Calculated properties

Q: What does HSE06 ΔSCF on r2SCAN geometries give for an O atom (neighbours Ga at 1.80 Å (which has 4 O), Zn at 1.91 Å (4 O), Zn at 1.95 Å (5 O)) in amorphous oxide of Ga and Zn in the atomic ratio 1:1 (melt-quench model no. 6, without defects) (remark: not checked against measurements; a learned potential made the glass)?
A: The XPS chemical shift ΔE_b of the O 1s level relative to its mean in the defect-free film is -0.52 eV.

Task: estimate the LAK ΔSCF on r2SCAN geometries result for an O atom (neighbours Ga at 1.86 Å (which has 4 O), In at 2.11 Å (5 O), In at 2.29 Å (5 O), In at 2.53 Å (6 O); 2.48 Å from the defect) at interstitial H (charge -1; as H on metal; nearest metals Zn at 1.7 Å, In at 1.9 Å, Zn at 2.5 Å, Ga at 2.9 Å and In at 3.2 Å) in amorphous InGaZnO_x (In/Ga/Zn molar ratio 5/1/3) (remark: not checked against measurements; a learned potential made the glass; usually not the lowest form at this charge; without the cell's charged background, about 0.2 eV higher per unit of positive charge).
Answer: XPS chemical shift ΔE_b of the O 1s level relative to its mean in the defect-free film 0.28 eV

Task: estimate the PBEsol ΔSCF on r2SCAN+rVV10 geometries result for an O atom (in a molecule with no bond to the surface; bonded to C and Si; one of 3 alike) of intact adsorbed Si(nPr)(OMe)3 on α-cristobalite SiO2(101) surface with 2.4 OSi(CH3)3 and 2.4 OH groups per nm² (surface coverage 0.61 nm⁻²) (remark: not checked against measurements; one of several forms of this termination).
Answer: core-level O 1s binding-energy shift (relative to O bonded to C and Si in gaseous Si(nPr)(OMe)3) -0.46 eV

Task: estimate the PBEsol ΔSCF on HSE06 geometries result for an O atom (bonded to 3 Al at 1.75 to 1.84 Å; 1.7 Å from the defect's centre; 2.2 Å into the amorphous Al2O3 from the interface) at an O vacancy (charge +2; 1.7 Å into the amorphous Al2O3 from the interface) in a stack of Al2O3 on the cation-terminated (001) face of In0.5Ga0.5As (remark: atoms' shifts narrowly missed their lab check; one small model of the interface; the alloy is an ordered stand-in).
Answer: O 1s CLS vs. mean BE inside defect-free a-Al2O3 1.33 eV, O 1s initial-state shift with respect to the average binding energy in the interior of the amorphous Al2O3 without the defect 1.56 eV and final-state contribution to the O 1s core-level shift relative to the mean line inside defect-free amorphous Al2O3 -0.23 eV